Calculated properties

Q: What does transition-state theory on r2SCAN+rVV10 (no better than guessing on published processes) give for the initial uptake of bis(ethylcyclopentadienyl)ruthenium after the inhibitor acetic acid (100 Pa; a full layer wherever it stays) on wurtzite CoO(0001) with 5.7 bridging OH per nm² (a model of cobalt's native oxide) versus methylated amorphous SiO2 (a model of SiOCH), with 2.8 Si-CH3 and 1.4 OH per nm² (partial pressure of the precursor: 10 Pa) (remark: this method missed its lab check on sticking probabilities; first steps on ideal surfaces, not a film's selectivity; one patch of a glass that a learned potential made; the limits are for a further step that takes 1 s or no time; the slab may have a lower form; this approach missed its lab check on selectivity; uptake on oxidised Co is rough)?
A: The lower end of the estimated range of log10 of the oxidised Co versus SiOCH uptake-rate ratio at 150 °C is -10.7, the lower end of the estimated range of log10 of the oxidised Co versus SiOCH uptake-rate ratio at 250 °C is -12.2, the lower end of the estimated range of log10 of the oxidised Co versus SiOCH uptake-rate ratio at 350 °C is -13.1, the upper end of the estimated range of log10 of the oxidized Co to SiOCH uptake rate ratio at 150 °C is 1.7, the upper end of the estimated range of log10 of the oxidized Co to SiOCH uptake rate ratio at 250 °C is 0.3 and the upper end of the estimated range of log10 of the oxidized Co to SiOCH uptake rate ratio at 350 °C is -0.6.